We ran DFT (r2SCAN) on a Si–Mg defect pair (Si_Hf–Mg_Hf) in polar orthorhombic HfO2 (Pca2_1) (charge state -2, C1 symmetry) (remark: the structure may be metastable in r2SCAN) and found that its mean Si–O distance (defect Si to 2 O neighbours) is 1.684 Å and its total magnetic moment (spin contribution) is 0 Bohr magnetons.